First-principles data

We ran r2SCAN on Pd2Cu2AgAu2 (space group C2/m) and found that its shear modulus is 36.5 GPa, its E-modulus is 102 GPa, its lateral contraction ratio ν is 0.39, its mass density is 13.3 g cm⁻³, its bulk modulus B is 155 GPa and its elastic anisotropy index Aᵁ is 2.8.

We ran HSE06 on SnBa₄P (space group C2/c) and found that its calculated band gap is 0.00 eV.

We ran r2SCAN on Ga₂CoTa₃C (space group Fd-3m) and found that its free-carrier plasma frequency is 2.32 eV, its RMS Fermi velocity is 2.83 ×10⁵ m/s and its bulk resistivity × electron mean free path is 28.2 ×10⁻¹⁶ Ω m².

When 10H-silicon carbide (space group P3m1) is calculated with r²SCAN shifted to the HSE06 gap, the refractive index perpendicular to the c axis at 589 nm is 2.55 and the refractive index along the c axis at 589 nm is 2.60. In experiments on SiC (6H, P63mc), the refractive index is 2.68 (at 620 nm, along c, 293 K). In experiments on SiC (phase not stated), the refractive index is 2.647 (at 589 nm, in the basal plane).

We ran r2SCAN on Al₃Rh₂Ca (space group Cmcm) and found that its average Bader charge of Ca is 1.39 e, its average Bader charge of Rh is -2.85 e and its average Bader charge of Al is 1.44 e.

We ran r2SCAN on Ba2AgGa (space group P4/mmm) and found that its energy width ΔE of the hyperbolic window is 0.00 eV and its mean imaginary part of the interband dielectric function from 800 to 2500 nm is 33.

We ran r²SCAN+rVV10 on Ca2GeSe4 (space group Pnma) and found that its B_0 is 39 GPa.

We ran r²SCAN+rVV10 on C₁₂H₂₈Cs₂MgN₁₂O₂₂ (space group P-1) and found that its N 2p electron count per atom (filled states) is 3.9, its barycentre of the filled part of the N 2p band referenced to the valence band edge E_v is -4.78 eV, its H 1s electron count per atom (filled states) is 0.4 and its barycentre of the filled part of the H 1s band referenced to the valence band edge E_v is -6.74 eV.

When Tl2HfO3 (space group P21/m) is calculated with r²SCAN+rVV10, the convex hull distance ΔE_hull is 61 meV atom⁻¹, the crystal binding energy relative to isolated atoms is 5.53 eV atom⁻¹, the mass density is 9.98 g cm⁻³ and the formation enthalpy with spin-orbit coupling is -2.163 eV atom⁻¹.

When TcYbSi₂O₇ (space group C2) is calculated with r2SCAN, the convex hull distance ΔE_hull is 72 meV atom⁻¹, the crystal binding energy relative to isolated atoms is 6.15 eV atom⁻¹, the mass density is 5.60 g cm⁻³ and the formation enthalpy with spin-orbit coupling is -2.745 eV atom⁻¹.

When CaFeTi2O6 (space group P42/nmc) is calculated with HSE06, the calculated band gap is 1.71 eV.

When C₁₆H₁₂FeO₂Se (space group P-1) is calculated with r²SCAN+rVV10 shifted to the HSE06 gap, the 589 nm refractive index for polarization 17° off the c-axis is 1.72, the index of refraction at 38° to the a-axis for a wavelength of 589 nm is 1.87 and the principal refractive index at 589 nm (53° from b) is 2.32.

We ran r2SCAN on CrLa₆O₁₂ (space group R-3) and found that its B_0 is 128 GPa.

We ran r2SCAN on Sc6P5Cl (space group C2/m) and found that its average Bader charge of Sc is 1.68 e, its average Bader charge of P is -1.83 e and its average Bader charge of Cl is -0.91 e.

We ran r²SCAN+U on CoKP₃O₉ (space group P-6c2) and found that its bulk-to-shear modulus ratio is 2.01, its compressional wave velocity is 6.18 km s⁻¹, its transverse wave speed c_T is 3.38 km s⁻¹, its average sound velocity is 3.77 km s⁻¹, its T_Debye is 472 K and its minimum lattice contribution to the thermal conductivity is 1.3 W/m·K.

We ran r²SCAN+rVV10 on K4AuOBr (space group Cmcm) and found that its convex hull distance ΔE_hull is 30 meV atom⁻¹, its crystal binding energy relative to isolated atoms is 2.83 eV atom⁻¹, its mass density is 3.48 g cm⁻³ and its formation enthalpy with spin-orbit coupling is -1.116 eV atom⁻¹.

When AmSr₂K₃O₆ (space group C2/m) is calculated with r2SCAN, the O 2p electron count per atom (filled states) is 5.0 and the barycentre of the filled part of the O 2p band referenced to the valence band edge E_v is -1.93 eV.

When TiSr₂BaO₅ (space group Immm) is calculated with r2SCAN, the electron effective mass m_e* along the a direction is 1.4 m_0, the electron effective mass along c is 3.4 m_0 and the electron mass parallel to the b-axis is 3.5 m_0.

When C₇H₉FN₂O₂ (space group P-1) is calculated with r²SCAN+rVV10, the convex hull distance ΔE_hull is 249 meV atom⁻¹, the crystal binding energy relative to isolated atoms is 4.71 eV atom⁻¹ and the mass density is 1.56 g cm⁻³.

When InCu₁₀Sr (space group Pmmm) is calculated with r2SCAN, the Fermi-level DOS projected onto Sr 4d orbitals (per eV per Sr atom) is 0.39, the Fermi-level DOS projected onto Cu 3d orbitals (per eV per Cu atom) is 0.10, the Fermi-level DOS projected onto In 5s orbitals (per eV per In atom) is 0.12 and the Fermi-level DOS projected onto In 5p orbitals (per eV per In atom) is 0.79.

When CeTl₂RbI₈ (space group P-1) is calculated with r²SCAN+rVV10, the formation energy per atom is -1.06 eV atom⁻¹.

When NaHoWO₈Se (space group I-4) is calculated with r²SCAN shifted to the HSE06 gap, the refractive index perpendicular to the c axis at 589 nm is 1.95 and the refractive index along the c axis at 589 nm is 1.94.

We ran r²SCAN+rVV10 on RhBaSi (space group P4/nmm) and found that its crystal binding energy relative to isolated atoms is 5.13 eV atom⁻¹ and its mass density is 5.39 g cm⁻³.

We ran r2SCAN on InCoMn₂N (space group P4/mmm) and found that its logarithmic derivative of the magnetic moment with respect to volume is 0.92 and its bulk modulus B is 124 GPa.

We ran r2SCAN on AuPt₄Pu (space group F-43m) and found that its average QTAIM atomic volume of Pu is 17.9 Å3, its average QTAIM atomic volume of Pt is 17.4 Å3 and its average QTAIM atomic volume of Au is 19.9 Å3.

We ran r2SCAN on PdNi₄Mo (space group F-43m) and found that its mean-field critical temperature is 100 K and its Curie-Weiss temperature θ_CW is 100 K.

When In2CrF8 (space group C2/m) is calculated with r²SCAN+U, the minimum chromium–fluorine bond distance d_min is 1.94 angstrom and the minimum indium–fluorine bond distance d_min is 2.05 angstrom.

When C₃H₇NNiO₇ (space group P2₁2₁2₁) is calculated with HSE06, the largest absolute integrated magnetization in any Ni atomic sphere is 1.73 Bohr magnetons.

When NaAcTe₂O₆ (space group C2/c) is calculated with r2SCAN, the average QTAIM atomic volume of Na is 9.0 Å3, the average QTAIM atomic volume of Ac is 22.3 Å3, the average QTAIM atomic volume of Te is 21.2 Å3 and the average QTAIM atomic volume of O is 17.1 Å3.

We ran r2SCAN on Ga₃CoNb₂ (space group P6₃/mmc) and found that its principal EFG component V_zz at the Nb site is -1.49 ×10²¹ V/m², its EFG asymmetry parameter η at the Nb site is 0.00, its unsigned quadrupole coupling constant (QCC) of Nb is 11.5 MHz, its Nb NQR frequency ν_NQR (highest line) is 1.92 MHz, its principal EFG component V_zz at the Co site is -1.89 ×10²¹ V/m² and its EFG asymmetry parameter η at the Co site is 0.00.

When UAgLiCl₆ (space group P-31c) is calculated with HSE06, the calculated min. direct gap is 3.09 eV.

We ran r2SCAN on Pd₅MgCaP₂ (space group P4/mmm) and found that its average QTAIM atomic volume of Ca is 12.2 Å3, its average QTAIM atomic volume of Mg is 5.6 Å3, its average QTAIM atomic volume of Pd is 18.4 Å3 and its average QTAIM atomic volume of P is 16.0 Å3.